According to r2SCAN+rVV10, the etch step F2(g) → F (on a further Ge and a further Ge) + F (on the site's neighbour Ge), with the surface's Ge-Ge parted (the first reaction of F2 near the Si-Ge back bond of (*Ge)(*GeF)(*Si)SiF) on Si0.5Ge0.5(100)-(2×1), with one F on each dimer atom (near the site: one Ge that starts bonded to Si at 2.39, Ge at 2.44, Ge at 2.44 and Ge at 2.45 Å, 1.22 nm² cell) (remark: one random arrangement of the alloy) has an outward dipole moment of the cell at the TS relative to the unreacted surface of -0.02 e Å, a net charge on the reacting Ge atom at the transition state from Hirshfeld population analysis of -0.02 e, a net charge on the reacting Si atom at the transition state from Hirshfeld population analysis of 0.21 e and a Δμ⊥ per cell (initial surface → adsorbed products, outward positive) of -0.03 e Å.
According to HSE06 ΔSCF on r2SCAN geometries, an In atom (with a share of the trapped electrons; neighbours O at 2.10, 2.13, 2.25 and 2.35 Å; nearest metal Ga at 2.65 Å; 1.73 Å from the defect) at an O vacancy with one H 2.6 Å away (charge -1; as H on metal; the missing O was bonded to 1 In, 1 Ga and 2 Zn; the metals nearest to the vacant site are Ga at 1.6 Å, In at 1.7 Å, Zn at 2.2 Å, Zn at 2.3 Å and Zn at 3.6 Å) in amorphous 2:1:1 indium-gallium-zinc oxide (remark: not checked against measurements; a learned potential made the glass; metals trap two of the electrons, and in HSE06 such forms are almost never as stable as charge +1; without the cell's charged background, about 0.2 eV higher per unit of positive charge) has an In 3d core-level binding energy shift relative to the In average in the defect-free film of -0.34 eV.
According to ωB97X-D3(BJ), the transition state of the gas-phase ligand exchange Ru(CH3)Cp(CO)2 + GeH4 → RuHCp(CO)2 + GeH3CH3 (step 2 of 2 along the singlet reaction coordinate) has a distance between the Ge and C atoms that become bonded in the reaction of 2.29 Å and a MBO(Ge–C) for the bond formed during the reaction of 0.48.
At the PBEsol on r2SCAN geometries level, interstitial Mo (Mo_i) diffusion in N6Ta5 (space group P63/mcm) (remark: not checked against measurements; a lower path may be missing; may be a little too low, as the path may rely on the cell's periodic images) shows an Em in the (001) plane of 4.18 eV, an upper bound on the migration barrier for three-dimensional diffusion of 6.69 eV and a solution energy at the highest saddle point, relative to bulk Mo of 6.63 eV.
According to r2SCAN+rVV10, one Nb atom on free-standing monolayer 1T-TiS2 with one S vacancy in the upper face (remark: not checked against measurements; a trap on the path costs more to leave; assumes that the spin changes freely) has a top-to-bottom penetration barrier (Eb) from the as-landed adsorbed state of 0.63 eV and a penetration barrier from below, relative to the landing site of 1.25 eV.
At the r2SCAN+rVV10 level, the reaction P-O + HBr → P-Br + H-O of one molecule with one P-O bond in BPSG oxide with atomic ratios B/Si = 3/14 and P/Si = 2/14 (simulation cell Si28B6P4O75) (for a representative 1.58 Å bond between the P under attack (bound to 4 O) and the leaving-group O (bound to 1 B and 1 P, bond angle 140°)) (remark: the glass is a bond-switching model; other bonds change too) shows a zero-point contribution to the energy of reaction (referenced to the isolated molecule and pristine glass) of 0.15 eV.
At the r2SCAN+rVV10 level, a surface O atom (bonded to H and 2 Al, and to Al of the adsorbate; 0.1 Å above the adsorbate-free surface's top heavy atom) beside the adsorbed product of the step (O)2AlCl* + H2O → (O)2Al(OH)* + HCl (earlier: AlCl3 monomer binds at O-H and loses Cl as HCl, then the grafted group loses Cl as HCl to another O-H) on hydroxylated α-Al2O3(0001) surface with 15.3 bridging OH groups per nm² (adsorbate coverage of 0.73 per nm²) (remark: the product may have lower forms) shows an O-H bond distance of 0.97 Å, a shortest O–Al bond length of 1.88 Å, a longest O-Al bond distance of 2.11 Å and a bond length between surface O and adsorbate Al of 1.86 Å.
According to r2SCAN+rVV10, the reaction Ge-Se + CH3OH → Ge-OCH3 + H-Se of one molecule with one Ge-Se bond in glassy GeSe (pre-reaction complex at one 2.36 Å bond chosen for a low-energy transition state, attacked Ge bonded to 4 Se, leaving Se bonded to 2 Ge, Ge–Se–Ge angle 97°) (remark: a learned potential made the glass) has a Bader charge on Ge at the site of attack of 0.96 e, a q_Bader(leaving Se) of -0.50 e, a Bader charge of the oxygen from the molecule of -1.20 e and a partial charge (Bader) on the transferred H of 0.60 e.
At the r2SCAN on HSE06 geometries level, a Si–vacancy defect pair (SiB–VN) in c-boron nitride (charge 0, spin 1, about C3v symmetry, nucleus: Si with 3 N at 1.85 Å and 3 B at 2.18 Å, part of the defect and with the most spin) shows a net spin within the atom's Voronoi cell of 0.351 electrons.
At the B2GP-PLYP-D3(BJ)//ωB97X-D3(BJ) level, the gas-phase dissociative ionization e⁻ + YH(NEtMe)2 → Y(NEtMe)2⁺ (rearranged) + H + 2 e⁻ (remark: not checked against measurements) shows a thermodynamic threshold (T = 0 K) of 7.77 eV.
According to r2SCAN molecular dynamics, one impact of a neutral 50 eV Ar atom on reconstructed β-Si3N4(0001) surface, free of adsorbates (θ = 30°, impact parameters 0.99 Å to N at 1.7 Å below the top and 1.98 Å to Si at 1.9 Å below the top, T = 0 K, depth z positive into the slab from the highest host atom, z < 0 above it) (remark: one trajectory, not a mean) has a distance between the projectile and the closest atom at time 0.8 fs of 3.39 Å, a distance between the projectile and the closest atom at time 5 fs of 3.00 Å, a distance between the projectile and the closest atom at time 9.2 fs of 2.71 Å, a distance between the projectile and the closest atom at time 13.4 fs of 2.31 Å, a distance between the projectile and the closest atom at time 17.6 fs of 1.83 Å and a distance between the projectile and the closest atom at time 23.1 fs of 1.69 Å.
According to r2SCAN+rVV10, the Wulff shape of zinc blende (F-43m) ZnO (bare, built from the faces (110)) (remark: not checked against measurements) has an area share of the (110) faces of 100 %.
At the r2SCAN-D4/SMD//B3LYP-D4 level, Cd–Se bond cleavage in Cd(OH)(H2O)2-SeH (a cluster model of CdSe) by HF in aqueous solution (3 extra explicit H2O, [etchant] = 1 M, incoming ligand coordinates to the metal first) (remark: this method missed its lab check; includes the metal's uptake of water; the metal may hold too few waters) shows a Gibbs free energy of the reactant complex relative to the separated reactants at 25 °C of -47.2 kJ mol⁻¹, a G_rel of the 1st TS (forming Cd–F bond, 25 °C, zero at separated reactants) of -36.3 kJ mol⁻¹, a Gibbs free energy of the intermediate (bond intact, new non-water ligand on the metal) relative to the separated reactants at 25 °C of -47.1 kJ mol⁻¹, a Gibbs energy of TS II relative to the separated reactants, Cd–O bond formation and Cd–Se bond cleavage, 25 °C of 15.2 kJ mol⁻¹ and a G(product complex) − G(separated reactants) at 25 °C of 3.1 kJ mol⁻¹.
According to r2SCAN+rVV10, a C atom (bonded to 2 H, N and C; one of 4 alike) of intact adsorbed SiH2(NEt2)2 on Ir(111) (clean surface) (adsorbate coverage of 0.63 per nm²) (remark: at best metastable, as a reacted form is lower) has a shortest C–H bond length of 1.10 Å, a longest C-H bond distance of 1.12 Å, a C-N bond distance of 1.46 Å, a d(C–C) of 1.51 Å and a height along the surface normal, measured from the adsorbate-free slab's topmost heavy atom of 3.4 Å.
At the PBEsol on HSE06 geometries level, a Be–O defect pair (BeC–OC) in carbon (space group Fd-3m) (charge +1, spin 1/2, about Cs symmetry, nucleus: Be with 3 C at 1.63 to 1.75 Å and 1 O at 1.64 Å, part of the defect, 1.75 Å from the atom with the most spin) shows an isotropic hyperfine coupling constant for ⁹Be of 0.74 MHz, an axial component b of the beryllium-9 hyperfine tensor (A∥ = A_iso + 2b) of -2.95 MHz, an e²qQ/h (⁹Be) of -1.80 MHz and a net spin within the atom's Voronoi cell of 0.097 electrons.
At the r2SCAN+rVV10 level, polar orthorhombic (Pca21) Hf0.5Zr0.5O2 with Sr on 6.25% of the cation sites and Ta on 12.5% of the cation sites (σ = 0, one Hf13Zr13Ta4Sr2O64 SQS supercell, coherent polarization reversal with polar/spacer layer exchange) (remark: another path to the same state is lower) shows a cell volume per cation at the saddle point of 35.95 Å³ and a calculated band-gap energy (at the transition state) of 4.32 eV.
According to HSE06 on r2SCAN+rVV10 geometries, paired Sc_Al and V_N at the 180° DW on (21-30) in wz-AlN (array of kinks spaced 2.5 cells apart on an IDB*, wall moves as the kinks move, defect of charge +1 with its members at (0.333, 0.667, 0) and (-0.333, 0.333, 0) of the non-polar parent cell, wall area 123 Å²/defect) (remark: not checked against measurements; uncorrected for its images' field, which can attract the wall) has a binding energy between defect and domain wall, Eb > 0 for attraction of 0.375 eV and an abs(E_domain 1 − E_domain 2) of the defect of 0.000 eV.
According to r2SCAN+rVV10, HNMe2 adsorbed on fluorinated bixbyite Y2O3(111), with 9.3 F per nm² (coverage 0.52 per nm², intact) (remark: one of several forms of this termination) has a surface distortion energy of 0.12 eV, a ΔE_def of the adsorbate of 0.02 eV, an E_int between the deformed adsorbate and surface of -1.31 eV and a change in nonlocal dispersion energy on adsorption of -0.24 eV.
According to HSE06 ΔSCF, a C atom (bonded to 1 C at 1.55 Å and 3 Si at 1.93 to 1.96 Å; bonded to the added C; 1.1 Å into the 4H-SiC from the interface) at interstitial C (charge 0; 0.9 Å into the 4H-SiC from the interface) in a stack of SiO2 on (1-100)-oriented SiC (4H polytype) (remark: atoms' shifts narrowly missed their lab check; one small model of the interface; includes a wider rearrangement of the stack; atoms move off their sites) has a change in the same atom's C 1s binding energy on introducing the defect of 0.91 eV.
According to ωB97X-D3(BJ), the product complex of the gas-phase protolysis Ir(Me-amd)(CO)2 + HI → IrI(CO)2 + HMe-amd (singlet; HMe-amd: N,N'-dimethylacetamidine, Me-amd: N,N'-dimethylacetamidinate) has an Ir-N bond length (bond that breaks during the reaction) of 2.11 Å, an Ir-N Mayer bond order (bond broken by the reaction) of 0.47, a H-I bond length (bond that breaks during the reaction) of 3.32 Å, a H-I Mayer bond order (bond broken by the reaction) of 0.00, a distance between the Ir and I atoms that become bonded in the reaction of 2.63 Å and a MBO(Ir–I) for the bond formed during the reaction of 0.76.
At the HSE06 on r2SCAN geometries level, rhombohedral InGaZnO4 (R3m) with Te substituting for 11.1% of the Ga (1.4×10²¹ dopants per cm³) (gallium and zinc occupying different crystal layers, neutral dopant superlattice, r2SCAN cell parameters of the undoped host, site symmetry m (Cs), SOC excluded) (remark: not checked against measurements) shows a calculated undoped host band gap of 2.995 eV.
According to r²SCAN, an ordered alloy formed by replacing 1 out of every 2 Al atoms with B in aluminum nitride (space group P63mc) (wurtzite structure, neutral AlBN2 supercell, space group Cm, B occupying complete (0001) planes, sheared on (10-10) along [-12-10], all other stress components relaxed) (remark: the cell distorts with no load, and only one orientation of that was followed; B has broken a bond, so the cell is no longer wurtzite) has a τ_true at shear strain γ = 1.4% of 1.40 GPa, a τ_true at shear strain γ = 3.5% of 3.24 GPa, a τ_true at shear strain γ = 7% of 5.59 GPa, a τ_true at shear strain γ = 10.5% of 7.05 GPa, a τ_true at shear strain γ = 12.2% of 7.43 GPa and a τ_true at shear strain γ = 14% of 7.61 GPa.
At the r2SCAN+rVV10//rev-vdW-DF2 level, the reaction Ti(CH3)2Cp2* + H* → Ti(CH3)2(Cp)* + CpH* on Si-terminated C49-TiSi2(021) (axes a < c < b) (remark: this method puts whole depositions too far uphill) shows an energy change of the surface reaction, each species adsorbed on its own of -0.10 eV.
At the HSE06+rVV10 on r2SCAN+rVV10 geometries level, one Ta atom on free-standing monolayer 1H-MoS2 with one S vacancy in the top face, under 6% biaxial tensile strain (remark: the same calculation in r2SCAN+rVV10 missed its lab check) shows an E_sheet + E_free atom − E_sheet+atom at the most stable site of 7.47 eV, a transition-state energy relative to the isolated atom, for passage through the sheet of -6.21 eV, an energy at the most stable site relative to an adatom on the pristine sheet of -0.92 eV and an energy at the top of the pass-through path measured from the adatom state on the pristine monolayer of 0.33 eV.
According to RPBE//rev-vdW-DF2, MoO* on Mo3Si(110) (Si-terminated) with 11.8 O per nm² pre-adsorbed (A = 1.35 nm²) (remark: the same calculation in rev-vdW-DF2 missed its lab check on clean surfaces; the surface itself rearranges; the layer rearranges into a higher form than its reference, and a lower one may exist; the layer has a lower arrangement that the search missed; the clean surface was searched harder than the layer) has an adsorption energy penalty vs. the clean surface (positive = weaker binding) of 0.91 eV.
According to r2SCAN with HSE06 band edges, dysprosium-site iron in cubic dysprosium oxide (8a site, 6 O neighbors at an average distance of 2.28 Å, Δμ_Fe = 0 eV and Δμ_Dy = 0 eV relative to the elemental phases) (remark: the guest's 4f shell is frozen; not checked against measurements) has a defect formation energy at the valence band maximum (q = +2) of 3.78 eV, a defect formation energy at the valence band maximum (q = +1) of 4.93 eV, a defect formation energy at the valence band maximum (q = 0) of 6.36 eV, a defect formation energy at the valence band maximum (q = -1) of 9.97 eV, a defect formation energy at the valence band maximum (q = -2) of 15.27 eV and an energy of defect formation with the Fermi level at the gap centre of 6.36 eV.
According to HSE06+D3(BJ), a regular Al-O bond near the interface of an amorphous Al2O3 film on monolayer WSe2 (1.8 Å into the amorphous Al2O3 from interface 1, total charge 0, reaction: among the atoms of Al-O + H2, a step that breaks Al-O and H-H and forms Al-H, Al-O and O-H) (remark: one path at one site in one model; a more direct path may be much lower; an end point may not be fully relaxed; the path dips below its end; not checked against measurements) has an activation energy of the reverse reaction of 0.88 eV.
At the r²SCAN level, an O atom (bonded to 3 Ga; 3.95 Å from the defect) at interstitial H (charge +1; as a hydroxyl; nearest metals Zn at 2.4 Å, Ga at 2.6 Å, In at 2.7 Å, Ga at 2.9 Å and Ga at 3.3 Å) in amorphous 1:4:1 indium-gallium-zinc oxide (remark: such values missed their lab check; a learned potential made the glass) shows a nuclear quadrupole coupling constant C_Q of ¹⁷O of 6.51 MHz and an EFG tensor asymmetry of 0.25.
According to HSE, La on Zr's site next to a vacancy of O in monoclinic ZrO2 (space group P21/c) (charge 0, spin 1/2, on the O site with 3 Zr at a mean 2.09 Å, about C1 symmetry, nucleus: O with 3 Zr at 2.09 to 2.16 Å and 1 La at 3.13 Å, 4.63 Å from the atom with the most spin) has an a_iso(¹⁷O) of -5.74 MHz, a ¹⁷O anisotropic hfi parameter (A∥ − a)/2 of -2.09 MHz, a ¹⁷O CQ of -1.14 MHz, an asymmetry parameter of the electric-field-gradient (EFG) tensor of 0.71, a net spin within the atom's Voronoi cell of 0.035 electrons and a Ns↑ − Ns↓ in the atom's PAW sphere of 0.001 electrons.
According to r2SCAN on r2SCAN+rVV10 geometries, a Sb atom (in C4H12N2Sb; bonded to 2 N, and to O of the surface) of the adsorbed product of the step O-H* + Sb(NMe2)3 → O-Sb(NMe2)2* + HNMe2 on hydroxylated α-cristobalite SiO2(101) (single silanols, 4.9 OH/nm²) (adsorbate coverage of 0.61 per nm²) (remark: the product may have lower forms) has a Q_Bader of Sb (ground state) of 1.72 e.
According to r²SCAN, an La atom inserted into amorphous Ru70Ta30 (largest interstitial voids as initial sites, relaxed, arithmetic mean over sites) (remark: not checked against measurements; a learned potential made the glass) has a solution energy relative to bulk La of 1.12 eV and an E_sol at the saddle point of the easiest hop, referenced to bulk La of 3.50 eV.
According to harmonic transition-state theory on r2SCAN+rVV10//rev-vdW-DF2, Cl elimination from adsorbed cyclo[CH(SiCl3)CHCHCHCH] to adsorbed cyclo[CH(SiCl2)CHCHCHCH] plus adsorbed Cl on the Si-terminated Mo5Si3(110) surface (remark: the same calculation in rev-vdW-DF2 missed its lab check on barriers) has a log10(k1/s⁻¹), forward step, T = 200 °C of 1.5, a log10(k1/s⁻¹), forward step, T = 300 °C of 3.5, a log10(k1/s⁻¹), forward step, T = 400 °C of 4.9, a log10 of the reverse reaction rate per site in s⁻¹ at unit coverages and 300 °C of -6.9 and a log10 of the reactive sticking coefficient at 300 °C of -0.5.